Simulation summary

amorphous Si0.7Al0.3O1.85 on 4H-SiC by r2SCAN with hybrid band edges (remark: a learned potential made the glass) => valence-band offset ΔE_v (barrier for holes) 3.386 eV